Simulation summary

formula & functional & remark & ideal work of separation [J/m^2] \\
\hline
Pm-3m ScAl3(100) on R3m GeTe(11-20) & r²SCAN+rVV10 & this method failed a lab check: work of separation & 1.36 \\